According to PBEsol, the neutral point defect v<sub>Na</sub> in Ti<sub>2</sub>Na<sub>2</sub>Sb<sub>2</sub>O (space group I4/mmm) (35-atom cell) (remark: doubtful: the average over energy may be far from the value at the Fermi level itself, and can even change the other way) has an electronic density of states near the Fermi level (within about 0.4 eV) of 0.495 states/eV per atom.
At the PBEsol+D3(BJ) level, the neutral point defect v<sub>Na</sub> in Na<sub>2</sub>H (space group P-3m1) (27-atom cell) shows an electronic density of states near the Fermi level (within about 0.4 eV) of 0.183 states/eV per atom.
At the rSCAN level, the point defect Nb<sub>Ti</sub> in TiZrNO (space group R3m) (14.3% Nb) shows an electronic density of states near the Fermi level (within about 0.4 eV) of 0.376 states/eV per atom.
At the r2SCAN level, VWNb<sub>2</sub>O<sub>8</sub> (space group Cmm2) (remark: not the ground state) shows an electronic density of states near the Fermi level (within about 0.4 eV) of 0.250 states/eV per atom, a spin polarisation of the electronic states near the Fermi level of 27.25 % and a highest spin magnetic moment among all atomic sites of 1.481 Bohr magnetons.